First-principles data

Co1 Si2 (#225), Pd interstitial (Pd_i) by RPBE (remark: not checked against measurements) → formation energy relative to that of Pd's most stable site (extreme Co-rich limit, where a native defect costs no energy) 0.51 eV, formation energy relative to that of Pd's most stable site (extreme Si-rich limit, where a native defect costs no energy) 1.41 eV, formation energy relative to that of Pd's most stable site (chemical potentials midway between their two extremes) 0.96 eV
Ni1 Si1 (#62), Pd substitutional on Si (Pd_Si) by DFT-r2SCAN (remark: not checked against measurements) → formation energy relative to that of Pd's most stable site (extreme Ni-rich limit, where a native defect costs no energy) 0.00 eV, formation energy relative to that of Pd's most stable site (extreme Si-rich limit, where a native defect costs no energy) 3.86 eV, formation energy relative to that of Pd's most stable site (chemical potentials midway between their two extremes) 1.76 eV